First-principles data

| crystal | system | functional | remark | electronic energy of the singlet relative to the septet [eV] |
|---|---|---|---|---|
| gaseous MoCp⁻ | septet, anion of: (cyclopentadienyl)molybdenum | r²SCAN-D4//ωB97X-D3(BJ) | the singlet is spin-contaminated, so the true gap may differ much | 0.97 |